First-principles data

| Crystal | Case | Method | Remark | Mean length of the stretching bonds [Å] |
|---|---|---|---|---|
| β-Si<sub>3</sub>N<sub>4</sub>(0001) surface terminated with 6.0 NH<sub>2</sub> and 6.0 NH per nm² | band of the symmetric N-H stretch of weakly hydrogen-bonded NH2 bonded to Si (one mode per cell) at the reacting site after the step N-H* + N-HfCl3* → (N)2HfCl2* + HCl (earlier: HfCl4 binds at N-H and loses Cl as HCl), 1.5 nm² cell | DFT-PBEsol | another conformer than in r2SCAN+rVV10; the product may have lower forms | 1.017 |
| α-cristobalite SiO<sub>2</sub>(101) slab bearing 4.9 single silanols (≡Si-OH) per square nanometer of surface | band of the Hf-O stretch of OH bonded to Hf (mixed with the bend of OH bonded to Hf; the lower in wavenumber of 2 such; one mode per cell) at the reacting site before the step O-Hf(C5H5)(OH)2* + H2O → O-Hf(OH)3* + CpH (earlier: HfCp(NMe2)3 binds at O-H and loses NMe2 as HNMe2, then H2O replaces the grafted group's NMe2 with OH, releasing HNMe2 (twice)), 1.6 nm² cell | rev-vdW-DF2 | - | 1.992 |